Calculated properties

Formula & System & Theory & Remark & Y 5s share of the orbital emptied by vertical ionization [%] & Y 4d share of the orbital emptied by vertical ionization [%] & Share of the orbital emptied by vertical ionization that lies outside the free atoms' occupied shells [%] & Root-mean-square radius of the orbital emptied by vertical ionization [Å] \\
\hline
gaseous Y(NH2) & name: amidoyttrium & ωB97M-V//ωB97X-D3(BJ) & - & 87 & 7 & 5 & 2.2 \\
gaseous YMe2 & name: dimethylyttrium & ωB97M-V//ωB97X-D3(BJ) & - & 60 & 23 & 14 & 2.1 \\
gaseous Y(EtCp) & name: (ethylcyclopentadienyl)yttrium & ωB97M-V//ωB97X-D3(BJ) & a ground state's spin is unsure & 84 & 8 & 6 & 2.2 \\